Simulation summary

Formula & Symmetry & System & Method & Result \\
\hline
vacancy-ordered double perovskite cesium hafnium bromide & No. 225 & (111) surface, 6.2 Å slab & HSE12s & calculated smallest direct gap 4.753 eV \\
monoclinic Pt$_{2}$Se$_{8}$SnV & No. 12 & - & r2SCAN+rVV10 & density of states within about 0.4 eV of the Fermi level 0.410 states/eV per atom; largest spin moment on one atom 1.704 μB \\